Simulation summary

r²SCAN predicts that hexagonal GaCdY (P-6m2, No. 187) (remark: the magnetic order is undecided) has a largest atomic magnetic moment of 0.06 Bohr magnetons, a volume magnetization μ0M of 0.02 T, a magnitude of the spin polarization at the Fermi level of 10 % and a FM stabilisation energy against the most favourable competing order of 1 meV per magnetic atom.
r²SCAN gives orthorhombic BeCu2KS3 (Pmm2, No. 25) a 300 K resistivity of 8-nm-wide square nanowires calculated with the r²SCAN functional of 68.8 uOhm cm.
r²SCAN gives ZnP4 (P41212) an averaged effective mass of the heavier carrier type (electron or hole) of 1.49 mₑ.
r²SCAN+rVV10 predicts that KSnH3 (Cm) has a ρ of 2.67 g/cm³ and an energy of cohesion of 2.38 eV per atom.
HSE06, on the structure from r²SCAN+rVV10 predicts that tetragonal CaCs2Cl4 (I4/mmm, No. 139) has an ε∞ (HSE06) of 2.47.
PBEsol gives tetragonal InNbTi2 (P4/mmm, No. 123) an ω_log of 16.0 meV, a defect-free London length λL of 56 nm, a clean-limit coherence length of 124 nm, a superconducting gap variation over the Fermi surface of 45 % and a λ⟨ω²⟩ of 218 meV².
r²SCAN gives tetragonal ZnPt2Li (P4/mmm, No. 123) an electron-phonon resistivity at 300 K of 4.1 uOhm cm.
the Wannier-Mott model (on r²SCAN's masses and permittivity) predicts that tetragonal Zn2SeIBr (P42mc, No. 105) has an effective Bohr radius of the Mott-Wannier exciton of 14.1 Å and a Wannier-Mott exciton binding energy of 0.109 eV.
PBEsol gives monoclinic Cu4Na3Se4 (P2/m, No. 10) (wavelength: 633, thickness: 10) a smallest eigenvalue of the plasma frequency tensor of 0.37 eV, an optical transmission window width above the lowest-energy plasmon of 0.00 eV, a R(633 nm) of 24 %, a quasi-static Q_LSPR (−ε1/ε2) at 633 nm of 0.00, a lightness L* of 56 and an a* value of -3.
r²SCAN+D4 gives rhombohedral Y2GeI2 (R-3m, No. 166) a conduction-band density of states effective mass of 1.95 mₑ, a smallest splitting between the lowest and next conduction bands near the conduction band minimum of 2.37 eV, a m*e along the lightest axis of 0.27 mₑ, an effective electron mass mn* in the direction of largest mass of 10.45 mₑ, a CB to CB+1 separation ΔE at the CBM k-point of 2.45 eV and a valence-band DOS effective mass of 2.11 mₑ.
r²SCAN gives PbZr(AsO4)2 (C2/m) a CBM effective mass of 0.85 mₑ.
PBEsol gives tetragonal ReHf2 (I4/mmm, No. 139) a V/N of 18.6 A^3/atom.